compound & case & functional & remark & result \\
\hline
transition state of the gas-phase reaction HfCp2Cl2 + SiH(NH2)3 → HfHCp2Cl + SiCl(NH2)3 & singlet path; second reactant: a molecular model of a hydride on nitride; surface modeled: silicon nitride & ωB97X-D3(BJ) & - & length of the Hf-Cl bond being cleaved 2.70 Å; order of the breaking hafnium-chlorine bond from Mayer analysis 0.37; length of the Si-H bond being cleaved 2.15 Å; order of the breaking silicon-hydrogen bond from Mayer analysis 0.16; incipient Hf–H bond distance 1.88 Å; Mayer bond order of the forming Hf-H bond 0.73 \\
reaction Ir(EtCp)(CO)2* + O* → Ir(CO)2* + cyclo[C(CH2CH3)(O)CHCHCHCH]* on Ir(111) & - & harmonic transition-state theory on rev-vdW-DF2 & this method missed its lab check on barriers; the saddle is only one stage's, and another may be higher; a lower path, on which other bonds change too, may exist; a much lower path may exist; DFT didn't follow the whole path & log10 of the forward rate constant in site⁻¹ s⁻¹ at 200 °C and unit coverages -2.6; log10 of the forward rate constant in site⁻¹ s⁻¹ at 300 °C and unit coverages 0.2; log10 of the forward rate constant in site⁻¹ s⁻¹ at 400 °C and unit coverages 2.1; log10 of the backward rate constant in site⁻¹ s⁻¹ at 300 °C and unit coverages 1.9 \\